Simulation summary

| crystal | space group | method | result |
|---|---|---|---|
| monoclinic Li2Sc(HPO4)(PO4) | P2_1, #4 | r2SCAN | mean Bader atomic volume of lithium 3.1 Å³; mean Bader atomic volume of scandium 8.3 Å³; mean Bader atomic volume of hydrogen 1.2 Å³; mean Bader atomic volume of phosphorus 2.8 Å³; mean Bader atomic volume of oxygen 15.8 Å³ |
| tetragonal NaErWMoO8 | I-4, #82 | r2SCAN | mean Bader atomic volume of sodium 7.8 Å³; mean Bader atomic volume of erbium 12.4 Å³; mean Bader atomic volume of tungsten 9.9 Å³; mean Bader atomic volume of molybdenum 9.5 Å³; mean Bader atomic volume of oxygen 13.6 Å³ |
| YNi2Pt3 | P6/mmm | r2SCAN | mean Bader atomic volume of yttrium 15.0 Å³; mean Bader atomic volume of nickel 11.9 Å³; mean Bader atomic volume of platinum 19.5 Å³ |
| triclinic Fe2Ni4Al27 | P1, #1 | r2SCAN | mean Bader atomic volume of iron 33.6 Å³; mean Bader atomic volume of nickel 30.1 Å³; mean Bader atomic volume of aluminum 11.2 Å³ |
| tetragonal FeNiCu | P4/nmm, #129 | r2SCAN | mean Bader atomic volume of iron 11.2 Å³; mean Bader atomic volume of nickel 11.4 Å³; mean Bader atomic volume of copper 11.1 Å³ |
| orthorhombic Sc6IrAu5 | Cmmm, #65 | r2SCAN | mean Bader atomic volume of scandium 10.7 Å³; mean Bader atomic volume of iridium 27.9 Å³; mean Bader atomic volume of gold 26.9 Å³ |
| tetragonal La2Au3SnGe4 | P-4m2, #115 | r2SCAN | mean Bader atomic volume of lanthanum 23.4 Å³; mean Bader atomic volume of gold 24.7 Å³; mean Bader atomic volume of tin 23.7 Å³; mean Bader atomic volume of germanium 19.2 Å³ |
| monoclinic Y4Mg3Cu2 | C2/m, #12 | r2SCAN | mean Bader atomic volume of yttrium 22.9 Å³; mean Bader atomic volume of magnesium 17.3 Å³; mean Bader atomic volume of copper 38.0 Å³ |
| Rh6ZnGa5 | Cmmm | r2SCAN | mean Bader atomic volume of rhodium 16.2 Å³; mean Bader atomic volume of zinc 10.3 Å³; mean Bader atomic volume of gallium 10.7 Å³ |
| rhombohedral LaInBr | R-3m, #166 | r²SCAN+rVV10 | mean Bader atomic volume of lanthanum 25.0 Å³; mean Bader atomic volume of indium 31.4 Å³; mean Bader atomic volume of bromine 39.2 Å³ |
| Ca2AgGa7 | P-4m2 | r2SCAN | mean Bader atomic volume of calcium 14.8 Å³; mean Bader atomic volume of silver 22.3 Å³; mean Bader atomic volume of gallium 20.9 Å³ |
| tetragonal MgAg6Sn | P4/mmm, #123 | r2SCAN | mean Bader atomic volume of magnesium 6.3 Å³; mean Bader atomic volume of silver 19.7 Å³; mean Bader atomic volume of tin 20.2 Å³ |
| tetragonal RuIr2Ga4 | I4/mmm, #139 | r2SCAN | mean Bader atomic volume of ruthenium 17.7 Å³; mean Bader atomic volume of iridium 19.7 Å³; mean Bader atomic volume of gallium 12.1 Å³ |
| tetragonal La2AgSn8 | P4/mmm, #123 | r2SCAN | mean Bader atomic volume of lanthanum 23.2 Å³; mean Bader atomic volume of silver 20.9 Å³; mean Bader atomic volume of tin 29.3 Å³ |
| cubic Co3FeS4 | P-43m, #215 | r2SCAN | mean Bader atomic volume of cobalt 12.4 Å³; mean Bader atomic volume of iron 10.2 Å³; mean Bader atomic volume of sulfur 24.5 Å³ |
| orthorhombic V4CrAl3 | Pmmm, #47 | r2SCAN | mean Bader atomic volume of vanadium 13.5 Å³; mean Bader atomic volume of chromium 15.8 Å³; mean Bader atomic volume of aluminum 15.0 Å³ |
| Pb13O10Br6 | C2/c | r2SCAN | mean Bader atomic volume of lead 26.6 Å³; mean Bader atomic volume of oxygen 14.6 Å³; mean Bader atomic volume of bromine 37.6 Å³ |
| hexagonal Sn2TaNbSe4 | P-6m2, #187 | r2SCAN | mean Bader atomic volume of tin 30.1 Å³; mean Bader atomic volume of tantalum 14.3 Å³; mean Bader atomic volume of niobium 14.2 Å³; mean Bader atomic volume of selenium 25.2 Å³ |
| monoclinic C12H20N2O2S | P2_1, #4 | r²SCAN+rVV10 | mean Bader atomic volume of carbon 8.0 Å³; mean Bader atomic volume of hydrogen 6.7 Å³; mean Bader atomic volume of oxygen 15.5 Å³; mean Bader atomic volume of nitrogen 15.2 Å³; mean Bader atomic volume of sulfur 32.7 Å³ |
| cubic V3AuC | Pm-3m, #221 | r2SCAN | mean Bader atomic volume of vanadium 9.9 Å³; mean Bader atomic volume of gold 23.8 Å³; mean Bader atomic volume of carbon 11.2 Å³ |
| monoclinic Y2ZnGe | P2_1/m, #11 | r2SCAN | mean Bader atomic volume of yttrium 17.8 Å³; mean Bader atomic volume of zinc 26.7 Å³; mean Bader atomic volume of germanium 31.0 Å³ |
| triclinic Sr3RuO6 | P1, #1 | r2SCAN | mean Bader atomic volume of strontium 16.1 Å³; mean Bader atomic volume of ruthenium 9.3 Å³; mean Bader atomic volume of oxygen 13.7 Å³ |
| hexagonal Y2Cu3Ga6 | P-62m, #189 | r2SCAN | mean Bader atomic volume of yttrium 16.2 Å³; mean Bader atomic volume of copper 17.3 Å³; mean Bader atomic volume of gallium 18.1 Å³ |
| cubic KIrO3 | Pn-3, #201 | r2SCAN | mean Bader atomic volume of potassium 19.0 Å³; mean Bader atomic volume of iridium 11.2 Å³; mean Bader atomic volume of oxygen 12.8 Å³ |